First-principles data

| formula | symmetry | method | remark | result |
|---|---|---|---|---|
| Al2ScZn | F-43m | HISS+SOC | doubtful | mean Fermi velocity 7.875 10⁵ m/s |
| Na2ScO6Br | No. 148 | SOGGA | - | lowest optical phonon at the zone centre (negative if imaginary) 88.79 cm⁻¹ |
| Ag2CdZrS4 | No. 121 | GGA-PBEsol | - | elastic constant C13 57.59 GPa; elastic constant C33 68.53 GPa; elastic constant C44 11.04 GPa; Poisson's ratio (Hill average) 0.429; longitudinal speed of sound in a polycrystal 3.983 km/s; transverse speed of sound in a polycrystal 1.404 km/s |
| ZnCu3O4 | No. 25 | r2SCAN+rVV10 | - | magnetic moment 0.29 μB per atom |